r²SCAN on r²SCAN+rVV10 geometries run on clean (110) surface of molybdenum, surface Mo atom (bonded to 10 Mo, and to S of the adsorbate; level with the adsorbate-free surface's top heavy atom) beside intact adsorbed SO2, coverage 0.89 per nm² (remark: at best metastable, as a reacted form is lower) finished: Bader charge of Mo (ground state) = 0.07 e, Bader charge of Mo (with the core hole, counting its charge) = -0.37 e